Simulation summary

## Ho5Pt2Bi (I4/mcm)
r²SCAN+rVV10 results
imaginary part of the interband dielectric function averaged over 800–2500 nm: 35.4
mean absorption cross section per unit volume of a small sphere in water at wavelengths from 700 to 1350 nm: 6.02 μm² per μm³
mean absorption cross section per unit volume of a small sphere in water at wavelengths from 400 to 700 nm: 19.6 μm² per μm³

## Sc5TaC4 (C2/m, #12)
r2SCAN results
imaginary part of the interband dielectric function averaged over 800–2500 nm: 22.5
mean absorption cross section per unit volume of a small sphere in water at wavelengths from 700 to 1350 nm: 5.8 μm² per μm³
mean absorption cross section per unit volume of a small sphere in water at wavelengths from 400 to 700 nm: 20.3 μm² per μm³

## Ba3Pd2Au3 (P-62m, #189)
r2SCAN results
imaginary part of the interband dielectric function averaged over 800–2500 nm: 16.3
mean absorption cross section per unit volume of a small sphere in water at wavelengths from 700 to 1350 nm: 8.7 μm² per μm³
mean absorption cross section per unit volume of a small sphere in water at wavelengths from 400 to 700 nm: 22.1 μm² per μm³

## BiPdS (P213)
r2SCAN results
imaginary part of the interband dielectric function averaged over 800–2500 nm: 29.0
mean absorption cross section per unit volume of a small sphere in water at wavelengths from 700 to 1350 nm: 5.4 μm² per μm³
mean absorption cross section per unit volume of a small sphere in water at wavelengths from 400 to 700 nm: 13.7 μm² per μm³

## Mg7Pt2Au2 (Imm2, #44)
r2SCAN results
imaginary part of the interband dielectric function averaged over 800–2500 nm: 50.5
mean absorption cross section per unit volume of a small sphere in water at wavelengths from 700 to 1350 nm: 3.02 μm² per μm³
mean absorption cross section per unit volume of a small sphere in water at wavelengths from 400 to 700 nm: 20.2 μm² per μm³

## D022 titanium trialuminide
r2SCAN results
imaginary part of the interband dielectric function averaged over 800–2500 nm: 17.1
mean absorption cross section per unit volume of a small sphere in water at wavelengths from 700 to 1350 nm: 4.8 μm² per μm³
mean absorption cross section per unit volume of a small sphere in water at wavelengths from 400 to 700 nm: 8.7 μm² per μm³

## V5GaC2 (Immm, #71)
r²SCAN+rVV10 results
imaginary part of the interband dielectric function averaged over 800–2500 nm: 44.9
mean absorption cross section per unit volume of a small sphere in water at wavelengths from 700 to 1350 nm: 4.7 μm² per μm³
mean absorption cross section per unit volume of a small sphere in water at wavelengths from 400 to 700 nm: 13.1 μm² per μm³

## YFe5B2 (Immm, #71)
r2SCAN results
imaginary part of the interband dielectric function averaged over 800–2500 nm: 36.7
mean absorption cross section per unit volume of a small sphere in water at wavelengths from 700 to 1350 nm: 4.7 μm² per μm³
mean absorption cross section per unit volume of a small sphere in water at wavelengths from 400 to 700 nm: 13.9 μm² per μm³

## Sr2Au3In4 (P-62m, #189)
r2SCAN results
imaginary part of the interband dielectric function averaged over 800–2500 nm: 44.3
mean absorption cross section per unit volume of a small sphere in water at wavelengths from 700 to 1350 nm: 5.55 μm² per μm³
mean absorption cross section per unit volume of a small sphere in water at wavelengths from 400 to 700 nm: 17.3 μm² per μm³

## Pm2Au5 (Ibam, #72)
r2SCAN results
imaginary part of the interband dielectric function averaged over 800–2500 nm: 46.9
mean absorption cross section per unit volume of a small sphere in water at wavelengths from 700 to 1350 nm: 4.8 μm² per μm³
mean absorption cross section per unit volume of a small sphere in water at wavelengths from 400 to 700 nm: 22.9 μm² per μm³

## CrAl7 (Fm-3m, #225)
r2SCAN results
imaginary part of the interband dielectric function averaged over 800–2500 nm: 68.4
mean absorption cross section per unit volume of a small sphere in water at wavelengths from 700 to 1350 nm: 2.56 μm² per μm³
mean absorption cross section per unit volume of a small sphere in water at wavelengths from 400 to 700 nm: 7.9 μm² per μm³

## Pd2Te (Pnma, #62)
r2SCAN results
imaginary part of the interband dielectric function averaged over 800–2500 nm: 38.3
mean absorption cross section per unit volume of a small sphere in water at wavelengths from 700 to 1350 nm: 5.7 μm² per μm³
mean absorption cross section per unit volume of a small sphere in water at wavelengths from 400 to 700 nm: 22.1 μm² per μm³

## BaPdGe2 (Pmmn)
r2SCAN results
imaginary part of the interband dielectric function averaged over 800–2500 nm: 12.3
mean absorption cross section per unit volume of a small sphere in water at wavelengths from 700 to 1350 nm: 7.3 μm² per μm³
mean absorption cross section per unit volume of a small sphere in water at wavelengths from 400 to 700 nm: 15.4 μm² per μm³

## BiFeO (P2/c, #13)
r²SCAN+rVV10 results
imaginary part of the interband dielectric function averaged over 800–2500 nm: 43.5
mean absorption cross section per unit volume of a small sphere in water at wavelengths from 700 to 1350 nm: 2.8 μm² per μm³
mean absorption cross section per unit volume of a small sphere in water at wavelengths from 400 to 700 nm: 20.6 μm² per μm³

## LuCu6In6 (Immm, #71)
r2SCAN results
imaginary part of the interband dielectric function averaged over 800–2500 nm: 42.3
mean absorption cross section per unit volume of a small sphere in water at wavelengths from 700 to 1350 nm: 4.5 μm² per μm³
mean absorption cross section per unit volume of a small sphere in water at wavelengths from 400 to 700 nm: 11.3 μm² per μm³

## Sc12Ni6Bi (Im-3, #204)
r2SCAN results
imaginary part of the interband dielectric function averaged over 800–2500 nm: 35.8
mean absorption cross section per unit volume of a small sphere in water at wavelengths from 700 to 1350 nm: 5.6 μm² per μm³
mean absorption cross section per unit volume of a small sphere in water at wavelengths from 400 to 700 nm: 15.8 μm² per μm³

## Ca2MgPd2 (Immm, #71)
r2SCAN results
imaginary part of the interband dielectric function averaged over 800–2500 nm: 25.0
mean absorption cross section per unit volume of a small sphere in water at wavelengths from 700 to 1350 nm: 6.4 μm² per μm³
mean absorption cross section per unit volume of a small sphere in water at wavelengths from 400 to 700 nm: 34.2 μm² per μm³

## BiIrO4 (P2_1/c, #14)
r2SCAN results
imaginary part of the interband dielectric function averaged over 800–2500 nm: 19.7
mean absorption cross section per unit volume of a small sphere in water at wavelengths from 700 to 1350 nm: 17.0 μm² per μm³
mean absorption cross section per unit volume of a small sphere in water at wavelengths from 400 to 700 nm: 14.9 μm² per μm³

## CaMg4Ir (Pmma)
r2SCAN results
imaginary part of the interband dielectric function averaged over 800–2500 nm: 43.1
mean absorption cross section per unit volume of a small sphere in water at wavelengths from 700 to 1350 nm: 4.5 μm² per μm³
mean absorption cross section per unit volume of a small sphere in water at wavelengths from 400 to 700 nm: 25.5 μm² per μm³

## Fe2Ni3 (I4/mmm, #139)
r2SCAN results
imaginary part of the interband dielectric function averaged over 800–2500 nm: 25.2
mean absorption cross section per unit volume of a small sphere in water at wavelengths from 700 to 1350 nm: 4.9 μm² per μm³
mean absorption cross section per unit volume of a small sphere in water at wavelengths from 400 to 700 nm: 13.4 μm² per μm³

## NbTe5 (Cmcm, #63)
r2SCAN results
imaginary part of the interband dielectric function averaged over 800–2500 nm: 24.1
mean absorption cross section per unit volume of a small sphere in water at wavelengths from 700 to 1350 nm: 5.8 μm² per μm³
mean absorption cross section per unit volume of a small sphere in water at wavelengths from 400 to 700 nm: 13.9 μm² per μm³

## La3Au2N (Cmcm, #63)
r²SCAN+rVV10 results
imaginary part of the interband dielectric function averaged over 800–2500 nm: 32.4
mean absorption cross section per unit volume of a small sphere in water at wavelengths from 700 to 1350 nm: 7.1 μm² per μm³
mean absorption cross section per unit volume of a small sphere in water at wavelengths from 400 to 700 nm: 27.9 μm² per μm³

## scandium disilicide (Cmmm, #65)
r2SCAN results
imaginary part of the interband dielectric function averaged over 800–2500 nm: 50.4
mean absorption cross section per unit volume of a small sphere in water at wavelengths from 700 to 1350 nm: 3.7 μm² per μm³
mean absorption cross section per unit volume of a small sphere in water at wavelengths from 400 to 700 nm: 12.9 μm² per μm³

## LaPdCd (P-62m, #189)
r2SCAN results
imaginary part of the interband dielectric function averaged over 800–2500 nm: 36.3
mean absorption cross section per unit volume of a small sphere in water at wavelengths from 700 to 1350 nm: 6.3 μm² per μm³
mean absorption cross section per unit volume of a small sphere in water at wavelengths from 400 to 700 nm: 22.4 μm² per μm³